Computed values

We ran DFT-PBE on MgCu2 [I4/mmm] (remark: doubtful) and found that its unit-cell edge length c is 8.871 Å.